formula, space group, system, method, work function Φ [eV]
hexagonal CoRu3, P-6m2, "(10-11)-oriented surface, Co termination above Ru", r2SCAN, 4.85
tetragonal TiGeSb, P4/nmm, "(001)-oriented surface, Sb termination above Ti", r2SCAN, 4.73
tetragonal TmZnSn2, P4/nmm, "(001)-oriented surface, Tm termination above Sn", r2SCAN, 3.27
cubic YAg2In, Fm-3m, "(100)-oriented surface, a half-occupied layer of Ag termination above YIn", r2SCAN, 3.96